Computed values

When BeHgGeSe4 (I-4) is calculated with HSE06, the E_f is -0.5 eV atom⁻¹.

When RhMo₂Ti₃ (P4/mmm) is calculated with HSE06, the DOS within ~0.2 eV of E_F is 0.744 states/eV per atom.

When ScSbSeTe₂ (C2/m) is calculated with rVV10, the computed bandgap energy is 0.7 eV.

We ran HSE06 on BiInCdMg (Pmmm) (-2.4% uniaxial strain parallel to [001]) and found that its DOS within ~0.2 eV of E_F is 0.351 states/eV per atom and its average Fermi velocity is 9.866 10⁵ m/s.

When Au₇Ni (Fm-3m) is calculated with EAM (force field), the incompressibility is 169 GPa.

We ran HSE06 on Pt₃Cd₂Si (R-3m) and found that its average volume per atom is 17 Å^3/atom.

When ordered Cd₀.₅Hg₀.₅Te (P-4m2) (3:3 superlattice) is calculated with GW (G0W0 from r2SCAN), the computed bandgap energy is 0.5 eV.

We ran HSE06 on Tl₂MgSiSe₄ (I-42m) ((001) biaxial strain, ε = +2%) and found that its average volume per atom is 28 Å^3/atom.